We ran r2SCAN+rVV10 on the (110) surface of Sr6Sb3O [Cmc2_1, #36] and found that its workfunction is 2.66 eV.
When V2Mg2CuO8 [P2_1/c, #14] is calculated with r2SCAN+U (remark: the magnetic order is undecided), the magnetic moment is 0.08 μB per atom.
We ran Boltzmann equation in r2SCAN+U on CoCu2SiO5 [C2/m, #12] (remark: without scattering by spins) and found that its κ_L,max/κ_L,min at room temperature from the r²SCAN+U phonon BTE is 2.33, its κ_lat along the lowest-conductivity axis (T = 300 K, BTE, r²SCAN+U) is 2.36 W/(m K) and its mean phonon thermal conductivity κ_ph at room temperature calculated using r2SCAN with a Hubbard U correction is 3.69 W/(m K).
When Sr3Al2N4 [Pnna] is calculated with DFT-r2SCAN, the calculated density is 4.39 g cm⁻³, the E_hull (compound itself excluded from the hull) is -31 meV/atom and the cohesive energy E_c is 4.74 eV/atom. As measured, Sr3Al2N4 (orthorhombic) has a density of 4.38 g/cm³ (single crystal, calculated from lattice parameters).